Simulation summary

With PBEsol, we obtain for Rb on the K site in KCuO (space group I4/mmm) (site fraction 1/12) a ΔE_sub of 0.1 eV.
Calculations on silver at the aluminum position (Ag_{Al}) (site 3 of 4) in NbMoCoAl9 (space group P312) (substitution level 1/27) with PBEsol yield a ΔE_sub of 1.0 eV.
Calculations on Zr substituting for Mg in chalcopyrite MgSiP2 (space group I-42d) (1 in 10) with PET-OMat-S (machine-learned potential) yield a ΔE_sub of 1.1 eV.
Calculations on barium at the strontium position (Ba_{Sr}) in Sr2Pt3AgSb4 (space group C222) (substitution level 1/6) with PBEsol yield a ΔE_sub of -0.3 eV.
With MACE-MPA-0 (machine-learned potential), we obtain for Mn substituting for Fe in D019 Fe3Ga (space group P63/mmc) (1 in 18) a ΔE_sub of 0.0 eV.
Calculations on manganese at the magnesium position (Mn_{Mg}) in MgYIn (space group P31m) (substitution level 1/9) with PET-OMat-S (machine-learned potential) yield a ΔE_sub of 1.0 eV.
With r²SCAN+D3(BJ), we obtain for iridium at the mercury position (Ir_{Hg}) in cinnabar-type mercury selenide (substitution level 1/12) (remark: doubtful: it includes the strain energy of another functional's geometry) a ΔE_sub of 1.4 eV.
Calculations on rhodium at the cobalt position (Rh_{Co}) (site 2 of 3) in Y2FeCo3Si4 (space group P-4m2) (substitution level 1/12) with HSE06 yield a ΔE_sub of -1.6 eV.
With HSE06, we obtain for strontium at the rubidium position (Sr_{Rb}) in RbCu2I3 (space group Pnma) (substitution level 1/8) (remark: doubtful: it includes the strain energy of another functional's geometry) a ΔE_sub of 1.6 eV.
With HSE06, we obtain for yttrium at the lanthanum position (Y_{La}) (12-fold site) in La5Cu2Bi (space group I4/mcm) (substitution level 1/20) (remark: doubtful: the cells may differ in a second way, such as a distortion that only some of them made, so their differences needn't come from the stated change) a ΔE_sub of 0.0 eV.
With r2SCAN, we obtain for hafnium at the vanadium position (Hf_{V}) (site 2 of 4) in CaV4O10 (space group Pm) (substitution level 1/8) (remark: doubtful) a ΔE_sub of -1.9 eV.
With PBEsol, we obtain for ruthenium at the bismuth position (Ru_{Bi}) in anti-ThCr2Si2-type La2BiO2 (substitution level 1/5) (remark: doubtful) a ΔE_sub of 4.8 eV.
Calculations on gold at the magnesium position (Au_{Mg}) in ordered Mg0.5Zn1.5SiO4 (space group Imm2) (substitution level 1/4) with GAM (remark: doubtful: it includes the strain energy of another functional's geometry) yield a ΔE_sub of 6.5 eV.
With r2SCAN, we obtain for yttrium at the tungsten position (Y_{W}) in monoclinic wolframite-type copper tungstate (substitution level 1/4) (remark: not the ground state; doubtful: two programs disagree under PBEsol) a ΔE_sub of 1.2 eV.
Calculations on Cd substituting for Ag in YRhAuAg (space group Pmmm) (1 in 8) with r²SCAN-L (remark: doubtful: it includes the strain energy of another functional's geometry) yield a ΔE_sub of 0.2 eV.
Calculations on rhenium at the manganese position (Re_{Mn}) (12-fold site) in Mn23C6 (space group Fm-3m) (substitution level 1/23) with r2SCAN (remark: doubtful) yield a ΔE_sub of 1.0 eV.
With r2SCAN, we obtain for lead at the aluminum position (Pb_{Al}) in GaAlNP (space group P-4m2) (substitution level 1/8) a ΔE_sub of 3.4 eV.
Calculations on antimony at the titanium position (Sb_{Ti}) in a sheet of ordered Hf0.25Zr0.25Ti0.5S2 (substitution level 1/6) with PET-MAD-S 1.6 (machine-learned potential) yield a ΔE_sub of 3.9 eV.
Calculations on Mg substituting for In in Ag6InAl (space group R-3) (1 in 4) with HSE06 (remark: doubtful) yield a ΔE_sub of -0.2 eV.
With PBEsol, we obtain for boron at the carbon position (B_{C}) in Ti2RhC (space group R-3m) (substitution level 1/7) a ΔE_sub of 1.4 eV.
Calculations on Al substituting for Ge in Ba5Ge2Bi (space group Fmmm) (1 in 8) with r2SCAN yield a ΔE_sub of 1.3 eV.
With PBEsol, we obtain for arsenic at the silicon position (As_{Si}) (6-fold site) in Pt2Si3 (space group P6_3/mmc) (substitution level 1/24) a ΔE_sub of 0.6 eV.
With MS-PBEl, we obtain for bismuth at the indium position (Bi_{In}) in rock-salt indium monotelluride (substitution level 1/16) (remark: doubtful: it includes the strain energy of another functional's geometry) a ΔE_sub of 0.4 eV.
Calculations on copper at the nickel position (Cu_{Ni}) in nickel trialuminide (space group Pmmm) (substitution level 1/8) with r2SCAN (remark: doubtful) yield a ΔE_sub of 0.8 eV.